{"formula": "an isolated pair of neutral Mn and Y atoms", "case": "lowest electronic state found, spin-unrestricted", "xc": "scalar-relativistic r2SCAN", "remark": "spin-contaminated, so the true ground state's may differ", "twice the total spin projection (2S_z) at 0.45 Å": 0.00, "twice the total spin projection (2S_z) at 0.7 Å": 0.00, "twice the total spin projection (2S_z) at 1.8 Å": 2, "twice the total spin projection (2S_z) at 2 Å": 2, "twice the total spin projection (2S_z) at 2.2 Å": 2}
{"formula": "gaseous VMe3", "case": "name: trimethylvanadium", "xc": "binary-encounter-Bethe (BEB) theory on Hartree-Fock orbitals with an ωB97M-V threshold", "remark": "not checked against measurements; Hartree-Fock's electronic state may differ from DFT's", "peak electron-impact total ionization cross section (TICS) [Å²]": 13.4, "electron energy E_max at peak ionization cross section [eV]": 72}
{"formula": "Mo substituting for Rh at the Σ3 (111)[1-10] symmetric tilt grain boundary in CsCl-type RhAl", "case": "one solute atom per 0.61 nm²", "xc": "RPBE", "remark": "not checked against measurements; the fracture surfaces are metastable", "effect of solute on work of separation, per solute atom, Rice-Wang (positive = cohesion-enhancing, negative = embrittling), ground-state solute site on either fracture surface [eV]": 0.77}
{"formula": "indium-doped wurtzite Al0.75Sc0.25N (2.08% of cation sites)", "case": "stress-free, one quasi-random Al35Sc12InN48 cell, uniform polarization reversal through the layered hexagonal structure", "xc": "HSE06 on r2SCAN+rVV10 geometries", "calculated VBM–CBM gap (at the transition state) [eV]": 3.20}
{"formula": "indium gallium oxide (amorphous, 1 In per 2 Ga)", "case": "In atom (bonded to 6 O; 2.72 Å from the defect) at interstitial H (charge -1; as a hydroxyl; nearest metals In at 2.4 Å, In at 2.7 Å, In at 2.7 Å, In at 2.8 Å and In at 3.0 Å)", "xc": "DFT (r2SCAN)", "remark": "such values missed their lab check, which had only other elements; a learned potential made the glass; it may ionize in a larger cell; metals trap two of the electrons, and in HSE06 such forms are almost never as stable as charge +1; includes a lasting rearrangement of the glass", "¹¹⁵In C_Q [MHz]": -221, "electric field gradient asymmetry parameter": 0.86}
{"formula": "gas-phase bond fission of MgFCl yielding MgF + Cl", "xc": "ωB97M-V//ωB97X-D3(BJ)", "remark": "not checked against measurements", "bond dissociation energy D_0 [eV]": 4.80}
{"formula": "Ag4 cluster on Ta(110)", "case": "lowest flat-lying form", "xc": "r2SCAN+rVV10", "r_min(Ag-Ag) within the cluster [Å]": 2.88, "shortest interatomic distance to Ta in the surface [Å]": 2.76, "net atomic charge summed over the cluster, Bader method [e]": -1.61, "net Hirshfeld spin moment of the cluster [μ_B]": 0.0, "adhesion energy from a single-point free-cluster reference at the supported geometry (positive if bound) [eV]": 10.34}
{"formula": "amorphous phase of In-Ga-Zn-O with 4:1:1 cation stoichiometry", "case": "O atom (bonded to 2 In and 1 Zn at 1.94 to 2.08 Å), defect-free, quenched sample 2", "xc": "DFT (r2SCAN)", "remark": "such values missed their lab check; a learned potential made the glass", "¹⁷O QCC (C_Q) [MHz]": 4.98, "electric field gradient asymmetry parameter": 0.45}
{"formula": "gas-phase dissociation Fe(C4H6)(CO)⁻ → Fe(CO)⁻ + 1,3-C4H6", "case": "ligand: butadiene", "xc": "ωB97M-V//ωB97X-D3(BJ)", "remark": "not checked against measurements; the double hybrid and the other functionals disagree; spin-contaminated", "reaction energy for dissociation at 0 K [eV]": 2.13}
{"formula": "baddeleyite-type hafnium oxide", "case": "iron interstitial, charge +1, spin 3/2, about Ci symmetry, nucleus: O with 1 Fe at 2.01 Å and 3 Hf at 2.09 to 2.18 Å, 2.01 Å from the atom with the most spin, mean of 2 alike", "xc": "r2SCAN on HSE06 geometries", "net spin within the atom's Voronoi cell [electrons]": 0.052}
{"formula": "gas-phase EI fragmentation pathway Co(CO)(NO)(OH2) + e⁻ → [Co(CO)(NO)]⁺ + H2O + 2e⁻", "xc": "B2GP-PLYP-D3(BJ)//ωB97X-D3(BJ)", "remark": "not checked against measurements", "minimum energy thermochemically required for the reaction at 0 K [eV]": 7.65}
{"formula": "cyclo[C(CH2CH3)(SiI2)CHCHCHCH](ads) → cyclo[C(CH2CH3)(SiI)CHCHCHCH](ads) + I(ads) over Si-terminated NiSi2 (111)", "xc": "harmonic transition-state theory on rev-vdW-DF2", "remark": "this method missed its lab check on barriers", "decadic logarithm of the forward rate coefficient in s⁻¹ at 200 °C": 8.3, "decadic logarithm of the forward rate coefficient in s⁻¹ at 300 °C": 9.1, "decadic logarithm of the forward rate coefficient in s⁻¹ at 400 °C": 9.7, "base-10 logarithm of the per-site reverse rate constant in s⁻¹ at 300 °C and unit coverages": 3.4}
{"formula": "wurtzite GaN with 41.7% Sc on the cation sublattice, the Sc atoms filling neighboring basal planes in turn", "case": "stress-free, Ga28Sc20N48 cell", "xc": "HSE06 on r2SCAN+rVV10 geometries", "remark": "this method missed its lab check", "calculated VBM–CBM gap (counting any defect levels) [eV]": 3.65}
{"formula": "interstitial O in amorphous In-Ga-Zn oxide (In:Ga:Zn = 3:2:1)", "case": "at a site where it rests at charge 0 as a peroxide ion, with O bonded to In at 2.11 Å, In at 2.34 Å, In at 2.56 Å, and O bonded to In at 2.17 Å, In at 2.26 Å, In at 2.31 Å, Fermi level at the conduction band minimum, against ½O2", "xc": "DD-PBE0", "remark": "a learned potential made the glass; not checked against measurements, and a related check on crystals missed; a single hole may be bound too weakly; one site in one model; includes a lasting rearrangement of the glass", "charged-state formation energy (q = -1) [eV]": 0.13}
{"formula": "the reactant complex of the gas-phase ligand exchange SiHCl3 + Al(N(CH3)2)3 → SiHCl2N(CH3)2 + Al(N(CH3)2)2Cl", "case": "singlet", "xc": "ωB97X-D3(BJ)", "Si–Cl distance (bond broken in the reaction) [Å]": 2.05, "bond order (Mayer) of the Si–Cl bond broken on going from reactants to products": 1.21, "Al–N distance (bond broken in the reaction) [Å]": 1.99, "bond order (Mayer) of the Al–N bond broken on going from reactants to products": 0.58, "Si-N internuclear distance for the bond formed in going from reactants to products [Å]": 1.82, "Si-N Mayer bond order (bond formed by the reaction)": 0.88}
{"formula": "the reaction Rh(C2H4)(CO)2* → Rh(CO)2* + C2H4* on Rh(111)", "xc": "optB88-vdW//rev-vdW-DF2", "remark": "the same calculation in rev-vdW-DF2 missed its lab check; DFT didn't follow the whole path", "reaction barrier measured from the adsorbed reactant [eV]": 0.72}
{"formula": "zinc-blende GaAs", "sg": "F-43m", "case": "O on As's site next to a vacancy of Ga, charge 0, spin 1, about Cs symmetry, nucleus: Ga with 4 As at 2.44 to 2.47 Å, 2.44 Å from the atom with the most spin, mean of 2 alike", "xc": "r2SCAN on HSE06 geometries", "net spin within the atom's Voronoi cell [electrons]": 0.009}
{"formula": "dissociation of adsorbed CHCHC into CCHC* and H* on Al-terminated Al3Ta(110)", "xc": "optB88-vdW//rev-vdW-DF2", "remark": "the same calculation in rev-vdW-DF2 missed its lab check; a much lower path may exist", "reaction barrier measured from the adsorbed reactant [eV]": 1.37}
{"formula": "gaseous GaBr2I", "case": "name: dibromoiodogallium", "xc": "binary-encounter-Bethe (BEB) theory on Hartree-Fock orbitals with an ωB97M-V threshold", "remark": "not checked against measurements", "electron collisional ionisation rate coefficient in a Maxwellian plasma with kT_e = 2 eV [m³/s]": 4.7e-16, "electron collisional ionisation rate coefficient in a Maxwellian plasma with kT_e = 3 eV [m³/s]": 4e-15, "electron collisional ionisation rate coefficient in a Maxwellian plasma with kT_e = 5 eV [m³/s]": 2.5e-14, "electron collisional ionisation rate coefficient in a Maxwellian plasma with kT_e = 10 eV [m³/s]": 1.2e-13}
{"formula": "SiO2/Si(001) stack (structure 3)", "case": "O atom (bonded to 3 Si at 1.75 to 1.82 Å; 2.1 Å from the defect's centre; 2.1 Å into the Si from the interface) at a regular Si-Si bond with added H (charge +1; 1.1 Å into the Si from the interface) in a stack", "xc": "PBEsol ΔSCF on HSE06 geometries", "remark": "atoms' shifts narrowly missed their lab check; one small model of the interface; the named bond stays whole, and another breaks", "defect-induced shift in the O 1s binding energy of the same atom [eV]": 1.93, "O 1s ΔBE, initial-state part (with defect minus without, same atom) [eV]": 2.29, "O 1s chemical shift due to final-state effects, relative to the same atom in the defect-free system [eV]": -0.36}
{"formula": "an adlayer of NH3 on Ir(111)", "case": "1.03 nm² cell", "xc": "optB88-vdW//rev-vdW-DF2", "E_ads per adsorbate at 7.8 nm⁻² (average, negative = bound) [eV]": -0.57}
{"formula": "titanium disilicide", "sg": "Fddd, #70", "case": "vacancy-mediated lithium diffusion, on Si's site, paired with a vacancy of Si, axes a < b < c", "xc": "DFT (r2SCAN)", "QTAIM charge of Li in the ground-state configuration [e]": 0.84, "Li magnetic moment in the lowest-energy configuration [μ_B]": 0.0, "defect relaxation volume in the ground state [Å3]": 3.5, "closest Li-Ti contact in the lowest-energy structure [Å]": 2.59, "closest Li-Si contact in the lowest-energy structure [Å]": 2.62}
{"formula": "gas-phase reaction Te(NiPr2)2 → Te(NiPr2) + NiPr2", "xc": "CCSD(T)//PBE0-D3(BJ)", "remark": "not checked against measurements", "bond dissociation enthalpy at 298 K [kJ/mol]": 167.1}
{"formula": "rhodium cluster (n = 3) on a bare alpha-phase MoO3(010) substrate", "case": "lowest form found, unreacted with the surface", "xc": "r2SCAN+rVV10", "remark": "this method missed its lab check", "binding energy per atom relative to isolated adatoms (positive = bound) [eV]": 0.25, "formation energy per metal atom (reference: bulk metal) [eV]": 2.05, "average binding energy per atom of the supported cluster, free-atom reference (positive = bound) [eV]": 3.74}
{"formula": "single Ge_Al defect 5.7 Å beneath the Al-terminated NiAl(100) surface", "xc": "rev-vdW-DF2", "vertical position of Ge above the clean surface's outermost atoms [Å]": -5.73, "Ge off-centering distance [Å]": 0.00, "r(Ge–nearest Ni) [Å]": 2.46, "r(Ge–nearest Al) [Å]": 2.88, "Bader effective charge of Ge [e]": -0.06, "maximum atomic displacement d_max in the host [Å]": 0.03}
{"formula": "titanium monosilicide", "sg": "Pnma, #62", "case": "free-standing [010] nanowire (d = 0.85 nm), 14 atoms per repeat, as Ti7Si7", "xc": "DFT (r2SCAN)", "remark": "this method missed its lab check on elements' work functions; magnetic here, unlike the bulk, perhaps spuriously", "work function [eV]": 3.81}
{"formula": "amorphous Al2O3 surface with an OH density of 7.2 nm⁻²", "case": "methoxytrimethylsilane adsorbed, 1.11 nm² cell", "xc": "ωB97M-V//r2SCAN+rVV10", "remark": "not checked against measurements; one patch of a glass that a learned potential made; the slab has a lower form", "energy change on adsorption of the intact molecule (negative if bound) [eV]": -1.28}
{"formula": "tetragonal (P42/nmc) phase of Hf0.5Zr0.5O2 doped with Y on 6.25% of cation sites, with 1.56% of the O sites vacant for charge compensation", "case": "clamped to the polar phase's (001) plane at +3% biaxial strain, in its own lowest orientation, one quasi-random Hf15Zr15Y2O63 cell", "xc": "r2SCAN+rVV10", "remark": "the tetragonal cell is distorted, and is tetragonal only on average", "average Born effective charge of Y [e]": 3.94, "average Born effective charge of Hf [e]": 5.14, "average Born effective charge of Zr [e]": 5.25, "average Born effective charge of O [e]": -2.60}
{"formula": "gas-phase abstraction Ir(MeCp)(cod) + OH → Ir(cyclo[CH2CH2CHCHCH2CHCHCH])(MeCp) + H2O", "case": "cod: 1,5-cyclooctadiene", "xc": "transition-state theory with Eckart tunneling on PW6B95-D3(BJ)//ωB97X-D3(BJ)", "remark": "not checked against measurements; overstated, as the saddle lies below the reactants", "log₁₀ of the second-order rate constant (cm³ molecule⁻¹ s⁻¹) in the infinite-pressure limit at 100 °C": -9.9, "log₁₀ of the second-order rate constant (cm³ molecule⁻¹ s⁻¹) in the infinite-pressure limit at 200 °C": -10.6, "log₁₀ of the second-order rate constant (cm³ molecule⁻¹ s⁻¹) in the infinite-pressure limit at 300 °C": -11.0, "log₁₀ of the second-order rate constant (cm³ molecule⁻¹ s⁻¹) in the infinite-pressure limit at 400 °C": -11.4}
{"formula": "reactant complex (RC) for the ligand-exchange reaction MoO2Br2 + AlI3 → MoO2BrI + AlBrI2 in the gas phase", "case": "singlet", "xc": "ωB97X-D3(BJ)", "Mo–Br distance (bond broken in the reaction) [Å]": 2.37, "bond order (Mayer) of the Mo–Br bond broken on going from reactants to products": 1.17, "Al–I distance (bond broken in the reaction) [Å]": 2.53, "bond order (Mayer) of the Al–I bond broken on going from reactants to products": 0.80, "Mo-I internuclear distance for the bond formed in going from reactants to products [Å]": 3.13, "Mo-I Mayer bond order (bond formed by the reaction)": 0.49}
{"formula": "amorphous In-Ga-Zn oxide (In:Ga:Zn = 1:1:2)", "case": "O atom (bonded to 2 Ga and 1 Zn at 1.85 to 2.08 Å), defect-free, quenched sample 6", "xc": "DFT (r2SCAN)", "remark": "such values missed their lab check; a learned potential made the glass", "¹⁷O QCC (C_Q) [MHz]": -4.05, "electric field gradient asymmetry parameter": 0.48}
{"formula": "indium-doped wurtzite Al0.75Sc0.25N (16.7% of cation sites)", "case": "stress-free, one quasi-random Al28Sc12In8N48 cell", "xc": "r2SCAN+rVV10", "effective coordination of Al atoms": 4.0, "average bond length of Al [Å]": 1.909, "effective coordination of In atoms": 4.0, "average bond length of In [Å]": 2.129, "effective coordination of Sc atoms": 4.0, "average bond length of Sc [Å]": 2.084}